Ge2PbSiN4O2 (P1) by PBEsol+D3(BJ) → volume per atom 14 Å^3/atom
rhombohedral antimony (0001) surface, 7.4 Å thick film by PBE+D3(BJ) → surface energy 0.4 J m⁻²
P-copper tungsten sulfide, sheet, 4L by r2SCAN+D3(BJ) → cleavage energy Ecl 0.4 J m⁻²
HfZrMo2Si2 (Pmc2_1), neutral Hf vacancy, 24-site supercell by PBEsol → N(E) within ~0.4 eV of EF 0.412 states/eV per atom
MgZnSSe (Pmm2), Br substituting for Se, 1 in 8 by RPBE (remark: doubtful: it includes the strain energy of another functional's geometry) → ΔE_sub 1.3 eV
boron nitride (BN) (Fmm2), sheet, 5L by LDA → electron affinity 2.5 eV [experiment: BN (cubic, F-43m): electron affinity -0.3 eV]
MgScGaO4 (11-20) surface (R3m), 8.2 Å thick film by PBEsol (remark: doubtful: the cells may differ in a second way, such as a distortion that only some of them made, so their differences needn't come from the stated change) → IP 5.7 eV
Y2ScAl5N8 (P1) by PBEsol → E_form -1.4 eV/atom
silica (SiO2) (Cc), (010) face, 4.4 Å thick film by HSE06@PBE → calculated Eg 7.3 eV [experiment: bulk SiO2 (hexagonal, P3121): band gap 8.9 eV (direct)]
ordered Sb2S0.5Te2.5 (P1), neutral Sb vacancy (site 2 of 4), 30-site supercell, all Δμ = 0 relative to the elemental phases by PET-OMAD-S+D3(BJ) (machine-learned potential) → defect formation enthalpy ΔHf 1.2 eV
TiTa3Al2C2 (P3m1), neutral Ti vacancy, 32-atom cell by r²SCAN → N(E) within ~0.4 eV of EF 0.302 states/eV per atom
MgCdZn2O4 (Amm2) by MACE-MPA-0 (machine-learned potential) → shear modulus (VRH average) 26.77 GPa, E_Hill 73.50 GPa